{"formula": "K2O7Se2", "sg": "#15", "xc": "r²SCAN+rVV10", "E_form [eV atom⁻¹]": -1.3}
{"formula": "ordered Na1.5Li0.5HfS3", "sg": "#12", "case": "Sc_Hf defect", "xc": "the study of a defect in HSE06 (with r²SCAN's lattice and size correction)", "HSE06 donor ionization energy [eV]": 2.25, "HSE06 defect acceptor level above the VBM [eV]": 0.76, "deepest defect transition level measured from the nearer of the VBM and CBM (HSE06) [eV]": 0.76}
{"formula": "Hf12N7Ti", "sg": "#148", "case": "C_i defect", "xc": "r²SCAN", "C–host binding energy for a single guest atom [eV]": 2.60, "lattice volume expansion due to a single carbon interstitial [Å³]": 2.7, "change in total magnetic moment of the cell on adding one C atom [Bohr magnetons]": 0.00}
{"formula": "AlGeTe", "sg": "#166", "xc": "an optimally tuned hybrid (PBE-based)", "tuned fraction of short-range exact exchange [%]": 25.3, "second central moment of the Wannier function used in the tuning procedure [Å²]": 2.27}
{"formula": "BFe6P", "sg": "#5", "xc": "r²SCAN, for its lowest face", "γs [J/m²]": 1.67, "electron work function [eV]": 4.24}
{"formula": "(011) Cd3Sm2Sn3 surface", "sg": "#47", "xc": "r²SCAN+rVV10", "specific surface energy [J/m²]": 1.0}
{"formula": "BNiTa4", "sg": "#124", "xc": "r²SCAN", "shear elastic modulus [GPa]": 140, "elastic modulus (E) [GPa]": 352}
{"formula": "Cu2MgSiTe4", "sg": "#82", "xc": "r²SCAN+rVV10", "K0 [GPa]": 54}
{"formula": "(10-10) hexagonal barium cobaltite surface", "xc": "RPBE", "hydrogen adsorption energy calculated with the RPBE functional [eV]": -0.94, "RPBE adsorption energy of CH3 [eV]": 0.64, "RPBE ΔΔE_ads (H − CH3) [eV]": -1.58}
{"formula": "Li8Mg48O64Sc7Y", "sg": "#139", "xc": "r²SCAN", "net magnetic moment μ [μ_B/atom]": 0.0}
{"formula": "body-centered tetragonal niobium dioxide", "sg": "#88", "case": "Br_i defect", "xc": "r²SCAN", "remark": "with one O atom pushed out of its site", "lattice volume expansion due to a single bromine interstitial [Å³]": 12.7}
{"formula": "MgNi3Si2", "sg": "C2/m", "xc": "r²SCAN", "E_form [eV atom⁻¹]": -0.4}
{"formula": "ReSb5Zr10", "sg": "#97", "xc": "r²SCAN", "E_form [eV atom⁻¹]": -0.7}
{"formula": "(01-12) Mg3S2Se surface", "sg": "#164", "xc": "r²SCAN", "specific surface energy [J/m²]": 0.5}
{"formula": "(10-14) Bi3Fe3O12SrTi surface", "sg": "#146", "xc": "r²SCAN+U", "specific surface energy [J/m²]": 0.8}
{"formula": "Mg8Hg3RhS12", "sg": "P1", "xc": "r²SCAN", "net magnetic moment μ [μ_B/atom]": 0.0}
{"formula": "(210) G-phase Al16Ni7Zr6 surface", "case": "treated as non-magnetic", "xc": "r²SCAN", "specific surface energy [J/m²]": 2.0}
{"formula": "(10-10) Ag2In3 surface", "sg": "#164", "xc": "r²SCAN", "remark": "perhaps lowered by a distortion", "specific surface energy [J/m²]": 0.5}
{"formula": "ordered PbBr0.5Cl1.5", "sg": "#12", "xc": "r²SCAN+rVV10", "volume [Å³/atom]": 32}
{"formula": "NaRhSe2", "sg": "#164", "xc": "r²SCAN+rVV10", "E_form [eV atom⁻¹]": -0.8}
{"formula": "(110) ordered Hg0.25Zn0.75S surface", "sg": "#121", "xc": "r²SCAN+rVV10", "specific surface energy [J/m²]": 0.6}
{"formula": "Bi5MnNd3", "sg": "#193", "xc": "r²SCAN+rVV10", "E_form [eV atom⁻¹]": -0.7}
{"formula": "N3O2Zr8", "sg": "#166", "xc": "HSE06", "volume [Å³/atom]": 15}
{"formula": "(110) Na15Pb4 surface", "sg": "#220", "xc": "RPBE", "remark": "relaxed again to a volume 10% larger than its try's", "nitrogen adsorption energy calculated with the RPBE functional [eV]": 1.38}
{"formula": "Ga3Li2O8Sb", "sg": "#212", "xc": "r²SCAN", "E_form [eV atom⁻¹]": -2.0}
{"formula": "Li3AuS2", "sg": "Ibam", "case": "(121) surface", "xc": "r²SCAN+rVV10", "IP [eV]": 4.7}
{"formula": "TiNb7", "sg": "I4/mmm", "case": "(114) surface", "xc": "r²SCAN", "specific surface energy [J/m²]": 2.2}
{"formula": "ordered Ga0.5Al0.5P", "sg": "#115", "xc": "HSE06+D3", "net magnetic moment μ [μ_B/atom]": 0.0}
{"formula": "(10-1) As3LaTh2 surface", "sg": "#12", "xc": "r²SCAN+rVV10", "specific surface energy [J/m²]": 1.0}
{"formula": "(321) Ag5Li8 surface", "sg": "#217", "xc": "r²SCAN", "specific surface energy [J/m²]": 0.7}
{"formula": "As2Cs2Sn", "sg": "#72", "xc": "r²SCAN+rVV10", "volumetric mass density [g/cc]": 4.52, "signed distance to the hull of all other phases (positive above) [meV/atom]": -42, "cohesive energy per atom [eV atom⁻¹]": 2.83}
{"formula": "(11-1) As2O9Zn4 surface", "sg": "#14", "xc": "r²SCAN", "IP [eV]": 7.6}